Compound & Symmetry & Case & Functional & Cubic-to-harmonic force ratio in percent at classical thermal displacements & Four-phonon percentage of the total scattering rate of heat-carrying phonons & Wave-like tunneling share of κ_L in percent \\
\hline
Bi2BrO4Y & P4/mmm & temperature: 300 K & r2SCAN & 15 & 13 & 3 \\